formula; system; method; remark; result
gas-phase reaction Al(CH3O)I2 → AlI2 + CH3O; -; RPBE//PBE0-D3(BJ); not checked against measurements; ΔH_298K of reaction 385.4 kJ mol⁻¹
gas-phase reaction RuO3 → RuO2 + O; -; RPBE//PBE0-D3(BJ); not checked against measurements; ΔH_298K of reaction 473.8 kJ mol⁻¹
gas-phase reaction CH3CH(OH)CH2NCH2 → CH2CHCH2NCH2 + H2O; -; rev-vdW-DF2//PBE0-D3(BJ); not checked against measurements; ΔH_298K of reaction 70.0 kJ mol⁻¹
gas-phase reaction Ti(C5Me5)(OMe)3 + H2 → Ti(C5Me5)H(OMe)2 + MeOH; -; ωB97M(2)//PBE0-D3(BJ); not checked against measurements; ΔH_298K for the reaction 119.8 kJ mol⁻¹
protonolysis reaction AlCl3 + (CH3)3CNH2 → Al((CH3)3CNH)Cl2 + HCl in the gas phase; -; PW6B95-D3(BJ)//ωB97X-D3(BJ); -; 298 K reaction enthalpy 52.9 kJ mol⁻¹
gas-phase reaction Si(nPr)Cl3 + NH3 → Si(nPr)Cl2(NH2) + HCl; -; PBE0-D3(BJ); -; "ΔH_298K for the reaction 29.9 kJ mol⁻¹; molar reaction entropy Δ_rS_m at 298 K and 1 bar 5 J/(mol K)"
gas-phase reaction Hf(CH3O)3Cp + SiF(OH)(OSiH3)2 → Hf(OSiF(OSiH3)2)(CH3O)2Cp + CH3OH; "second reactant: a molecular model of a silanol beside a fluoride; surface modeled: silica"; PW6B95-D3(BJ)//ωB97X-D3(BJ); not checked against measurements; 298 K reaction enthalpy -43.6 kJ mol⁻¹
gas-phase reaction Al(CH3CH(CH2)CH3)2(hfac) → Al(CH3CH(CH2)CH3)2 + hfac; hfac: hexafluoroacetylacetonate; r2SCAN-D4//PBE0-D3(BJ); not checked against measurements; ΔH_298K of reaction 571.5 kJ mol⁻¹
gas-phase reaction SiCl3OCH(CH2N(CH3)2)(CH3) → SiCl3OC(CH2)(CH3) + HN(CH3)2; -; r2SCAN-D4//PBE0-D3(BJ); not checked against measurements; ΔH_298K of reaction 77.7 kJ mol⁻¹
gas-phase reaction Zn(N(CH3)2)(C2H5) → ZnH(C2H5) + CH3NCH2; -; PBE0-D3(BJ); not checked against measurements; "ΔH_298K of reaction 113.2 kJ mol⁻¹; ΔrS at 298 K, 1 bar 146 J/(mol K)"
gas-phase reaction WF6 + H2 → WHF5 + HF; -; CCSD(T)//PBE0-D3(BJ); not checked against measurements; ΔH_298K for the reaction 159.5 kJ mol⁻¹
the gas-phase reaction GaH3 + H2O → GaH2(OH) + H2; -; ωB97M(2)//PBE0-D3(BJ); not checked against measurements; ΔH_298K for the reaction -56.5 kJ mol⁻¹
gas-phase reaction SiH3N(CH3)2 + HCl → SiH2ClN(CH3)2 + H2; -; CCSD(T)//ωB97X-D3(BJ); -; 298 K reaction enthalpy -100.3 kJ mol⁻¹
the gas-phase reaction AlH3 → AlH + H2; -; r2SCAN-D4//PBE0-D3(BJ); not checked against measurements; ΔH_298K for the reaction 139.4 kJ mol⁻¹
gas-phase reaction Si(CH3)3(N(CH3)2) + HOSiH2OSiH2OH → Si(CH3)3(OSiH2OSiH2OH) + HN(CH3)2; "second reactant: a molecular model of a pair of neighbouring silanols; surface modeled: silica"; ωB97M-V//ωB97X-D3(BJ); not checked against measurements; "298 K reaction enthalpy -71.6 kJ mol⁻¹; Gibbs free energy of reaction at 100 °C and 1 bar -64.8 kJ mol⁻¹; Gibbs free energy of reaction at 200 °C and 1 bar -62.5 kJ mol⁻¹; Gibbs free energy of reaction at 300 °C and 1 bar -60.1 kJ mol⁻¹; Gibbs free energy of reaction at 400 °C and 1 bar -57.5 kJ mol⁻¹"
gas-phase reaction BMe2(NEt2) → BHMe2 + EtN=CHMe; -; r2SCAN-D4//PBE0-D3(BJ); not checked against measurements; ΔH_298K for the reaction 205.8 kJ mol⁻¹